Calculated properties

compound; symmetry; theory; remark; B_0 [GPa]
Al3AsBi2; P3m1; DFT (PBEsol); -; 50
Mg3GaAs; Pm-3m; DFT (PBE); -; 33
Cd₃GaN; Pm3̄m; RPBE; -; 56
Bi2CSe; Cm; SevenNet-l3i5 (machine-learned potential); doubtful: this method may have relaxed the cell to another structure than the given one; 112